With DD-PBE0 on HSE06 geometries, we obtain for Cl on O's site next to Mg on Zr's site in monoclinic ZrO2 in P21/c (charge -2, spin 1/2, on the O site with 3 Zr at a mean 2.09 Å, about C1 symmetry, nucleus: Zr with 7 O at 2.05 to 2.29 Å, 3.29 Å from the atom with the most spin) (remark: not checked against measurements) a ⁹¹Zr nuclear quadrupole coupling constant (NQCC) of -21.1 MHz.